Calculated properties

LAK on r2SCAN geometries predicts that a Zn atom (bonded to 4 O; to 5 O without the defect; 3.86 Å from the defect) at an O vacancy holding one H (charge -1; as H on metal; the missing O was bonded to 3 In and 1 Zn; nearest metals In at 2.0 Å, In at 2.1 Å, Zn at 2.4 Å, Zn at 3.2 Å and Zn at 3.2 Å) in amorphous indium gallium zinc oxide with an atomic ratio of In:Ga:Zn = 2:1:3 (remark: such values missed their lab check; a learned potential made the glass; it may ionize in a larger cell; metals trap two of the electrons, and in HSE06 such forms are almost never as stable as charge +1; includes a lasting rearrangement of the glass) has a ⁶⁷Zn quadrupole coupling constant (C_Q) of 14.9 MHz.
LAK on r2SCAN geometries gives a Zn atom (bonded to 4 O; 3.24 Å from the defect) at an O vacancy holding one H (charge +1; as H on metal; the missing O was bonded to 3 Ga; nearest metals Ga at 1.9 Å, Ga at 2.4 Å, Ga at 2.8 Å, Zn at 2.9 Å and Zn at 3.4 Å) in amorphous Ga-Zn oxide (Ga:Zn = 1:1) (remark: such values missed their lab check; a learned potential made the glass) a ⁶⁷Zn quadrupole coupling constant (C_Q) of 29.7 MHz.
r2SCAN meta-GGA gives a Zn atom (bonded to 4 O; 3.50 Å from the defect) at interstitial H (charge +1; as a hydroxyl; nearest metals Zn at 2.4 Å, Zn at 2.5 Å, In at 2.7 Å, In at 2.7 Å and Zn at 3.0 Å) in amorphous indium-zinc oxide (1:2 In:Zn) (remark: such values missed their lab check; a learned potential made the glass) a ⁶⁷Zn quadrupole coupling constant (C_Q) of -19.9 MHz and a quadrupolar asymmetry parameter η_Q of 0.82.
r2SCAN meta-GGA predicts that a Zn atom (bonded to 4 O; 3.35 Å from the defect) at an O vacancy holding one H (charge -1; as H on metal; the missing O was bonded to 1 Ga and 2 Zn; nearest metals Zn at 1.4 Å, Ga at 1.6 Å, Zn at 2.3 Å, Zn at 3.2 Å and Zn at 3.3 Å) in amorphous gallium-zinc oxide (1:2 Ga:Zn) (remark: such values missed their lab check; a learned potential made the glass; metals trap two of the electrons, and in HSE06 such forms are almost never as stable as charge +1) has a ⁶⁷Zn quadrupole coupling constant (C_Q) of 31.8 MHz and a quadrupolar asymmetry parameter η_Q of 0.64.
r2SCAN meta-GGA predicts that a Zn atom (bonded to 4 O; 3.74 Å from the defect) at interstitial H (charge +1; as a hydroxyl; nearest metals Ga at 2.4 Å, Ga at 2.5 Å, Zn at 2.8 Å, In at 3.4 Å and Zn at 3.5 Å) in amorphous indium gallium zinc oxide with an atomic ratio of In:Ga:Zn = 1:3:6 (remark: such values missed their lab check; a learned potential made the glass) has a ⁶⁷Zn quadrupole coupling constant (C_Q) of -18.8 MHz and a quadrupolar asymmetry parameter η_Q of 0.75.
r2SCAN meta-GGA predicts that a Zn atom (bonded to 4 O; 3.22 Å from the defect) at an O vacancy holding one H (charge -1; as H on metal; the missing O was bonded to 4 Zn; nearest metals Zn at 1.6 Å, Zn at 1.8 Å, Zn at 1.8 Å, Zn at 2.5 Å and Zn at 3.4 Å) in amorphous gallium-zinc oxide (1:5 Ga:Zn) (remark: such values missed their lab check; a learned potential made the glass; metals trap two of the electrons, and in HSE06 such forms are almost never as stable as charge +1) has a ⁶⁷Zn quadrupole coupling constant (C_Q) of -18.8 MHz and a quadrupolar asymmetry parameter η_Q of 0.35.
HSE06 on r2SCAN geometries gives a Zn atom (bonded to 4 O; to 5 O without the defect; 1.96 Å from the defect) at an O vacancy holding one H (charge -1; as H on metal; the missing O was bonded to 1 In and 3 Zn; nearest metals In at 1.7 Å, Zn at 1.9 Å, Zn at 2.0 Å, Zn at 2.2 Å and Zn at 3.1 Å) in amorphous indium-zinc oxide (1:3 In:Zn) (remark: such values missed their lab check; a learned potential made the glass; it may ionize in a larger cell; metals trap two of the electrons, and in HSE06 such forms are almost never as stable as charge +1) a ⁶⁷Zn quadrupole coupling constant (C_Q) of -17.9 MHz.
HSE06 on r2SCAN geometries gives a Zn atom (bonded to 4 O; 4.00 Å from the defect) at an O vacancy holding one H (charge +1; as H on metal; the missing O was bonded to 4 Zn; nearest metals Zn at 1.9 Å, Zn at 2.0 Å, Zn at 2.1 Å, Zn at 3.1 Å and Zn at 3.1 Å) in amorphous indium-zinc oxide (1:5 In:Zn) (remark: such values missed their lab check; a learned potential made the glass) a ⁶⁷Zn quadrupole coupling constant (C_Q) of 22.9 MHz.